First-principles data

At the a test of r²SCAN+U's magnetic order (no splitting calculated) level, Lu2Mo2O7 in I41/a shows an average altermagnetic spin splitting (HSE06) of 0.000 eV.
At the a test of r²SCAN+U+rVV10's magnetic order (no splitting calculated) level, TiCl2F in I4_1md shows an average altermagnetic spin splitting (HSE06) of 0.000 eV.
According to a test of r²SCAN+U's magnetic order (no splitting calculated), β-CrO(OH) in Pmn2_1 has an average altermagnetic spin splitting (HSE06) of 0.000 eV.
According to a study of an altermagnet's splitting in HSE06 (with r²SCAN's k-mesh correction), MnS in P6_3/mmc (remark: from a coarse k-mesh) has an average altermagnetic spin splitting (HSE06) of 0.236 eV.
At the a study of an altermagnet's splitting in HSE06 (with r²SCAN+U's k-mesh correction) level, GdFeO3-type LaTiO3 (remark: from a coarse k-mesh) shows an average altermagnetic spin splitting (HSE06) of 0.007 eV.
At the a study of an altermagnet's splitting in HSE06 (with r²SCAN+rVV10's k-mesh correction) level, β-NaFeO2 (remark: from a coarse k-mesh) shows an average altermagnetic spin splitting (HSE06) of 0.020 eV.
According to a test of r²SCAN+U's magnetic order (no splitting calculated), Fe4SiO5(PO4)F in P2/m has an average altermagnetic spin splitting (HSE06) of 0.000 eV.
At the a test of r²SCAN+U's magnetic order (no splitting calculated) level, Dy2MnSbO7 in Imma shows an average altermagnetic spin splitting (HSE06) of 0.000 eV.
According to a study of an altermagnet's splitting in HSE06 (with r²SCAN+rVV10's k-mesh correction), LiFeScSe3 in P6_322 has an average altermagnetic spin splitting (HSE06) of 0.094 eV.
According to a test of r²SCAN+U's magnetic order (no splitting calculated), brownmillerite Ca2MnGaO5 in Ima2 has an average altermagnetic spin splitting (HSE06) of 0.000 eV.
According to a study of an altermagnet's splitting in HSE06 (with r²SCAN+U+rVV10's k-mesh correction), MnInBr3 in Pnma has an average altermagnetic spin splitting (HSE06) of 0.005 eV.
According to a test of r²SCAN's magnetic order (no splitting calculated), RbBiCu2F8 in I422 has an average altermagnetic spin splitting (HSE06) of 0.000 eV.
At the a study of an altermagnet's splitting in HSE06 (with r²SCAN's k-mesh correction) level, LaCrS3 in Pnma (remark: from a coarse k-mesh) shows an average altermagnetic spin splitting (HSE06) of 0.049 eV.
According to a test of r²SCAN's magnetic order (no splitting calculated), PbCuFeS3 in Cc has an average altermagnetic spin splitting (HSE06) of 0.000 eV.
According to a test of r²SCAN+U's magnetic order (no splitting calculated), Co3O4 in Fd-3m has an average altermagnetic spin splitting (HSE06) of 0.000 eV.
At the a study of an altermagnet's splitting in HSE06 (with r²SCAN+U's k-mesh correction) level, BiFeO3 in Ima2 (remark: from a coarse k-mesh) shows an average altermagnetic spin splitting (HSE06) of 0.067 eV.
According to a study of an altermagnet's splitting in HSE06 (with r²SCAN's k-mesh correction), ordered Ba1.5Sr0.5Fe2O5 in C2 (remark: from a coarse k-mesh) has an average altermagnetic spin splitting (HSE06) of 0.037 eV.
According to a test of r²SCAN+U+rVV10's magnetic order (no splitting calculated), CsCrCl3 in C2/c has an average altermagnetic spin splitting (HSE06) of 0.000 eV.
According to a test of r²SCAN's magnetic order (no splitting calculated), CaMnGe in P4/nmm has an average altermagnetic spin splitting (HSE06) of 0.000 eV.
At the a study of an altermagnet's splitting in HSE06 (with r²SCAN+rVV10's k-mesh correction) level, CuCl2 in C2/c shows an average altermagnetic spin splitting (HSE06) of 0.027 eV.
According to a test of r²SCAN+rVV10's magnetic order (no splitting calculated), 6H-BaFeO2F has an average altermagnetic spin splitting (HSE06) of 0.000 eV.
At the a study of an altermagnet's splitting in HSE06 (with r²SCAN's k-mesh correction) level, Ba2Ni2O5 in C2 (remark: from a coarse k-mesh) shows an average altermagnetic spin splitting (HSE06) of 0.020 eV.
At the a test of r²SCAN's magnetic order (no splitting calculated) level, Mn4CrSe5 in C222_1 shows an average altermagnetic spin splitting (HSE06) of 0.000 eV.
According to a study of an altermagnet's splitting in HSE06 (with r²SCAN+U's k-mesh correction), Ca3Mn2O7 in Cmc2_1 (remark: from a coarse k-mesh) has an average altermagnetic spin splitting (HSE06) of 0.017 eV.
At the a study of an altermagnet's splitting in HSE06 (with r²SCAN+U's k-mesh correction) level, LiNi2F5 in I4_1/amd shows an average altermagnetic spin splitting (HSE06) of 0.076 eV.
According to a test of r²SCAN+U's magnetic order (no splitting calculated), NiFeOF3 in P-42_1m has an average altermagnetic spin splitting (HSE06) of 0.000 eV.
At the a test of r²SCAN+U+rVV10's magnetic order (no splitting calculated) level, Na2AgFeCl6 in P21/c shows an average altermagnetic spin splitting (HSE06) of 0.000 eV.
At the a study of an altermagnet's splitting in HSE06 (with r²SCAN+U's k-mesh correction) level, Ni(OH)F in Pmn2_1 shows an average altermagnetic spin splitting (HSE06) of 0.029 eV.
According to a test of r²SCAN's magnetic order (no splitting calculated), Cr2VF6 in P21/c has an average altermagnetic spin splitting (HSE06) of 0.000 eV.
According to a test of r²SCAN+U's magnetic order (no splitting calculated), GdCrTeO6 in P-31c has an average altermagnetic spin splitting (HSE06) of 0.000 eV.
At the a test of r²SCAN+rVV10's magnetic order (no splitting calculated) level, tavorite-type Fe(SO4)(OH) shows an average altermagnetic spin splitting (HSE06) of 0.000 eV.
According to a study of an altermagnet's splitting in HSE06 (with r²SCAN+U's k-mesh correction), CoCrHTeO6 in Pc has an average altermagnetic spin splitting (HSE06) of 0.055 eV.